[HSE06] Sc6In4AlGa [I4/mmm]: volume = 21 A^3/atom